{"compound": "rutile MgF2", "space_group": "No. 136", "system": "O on the F site, 25% O doping, -2.4% biaxial strain in the (001) plane", "method": "PW91", "net spin moment of the cell [μB]": 1, "largest spin moment on one atom [μB]": 0.772}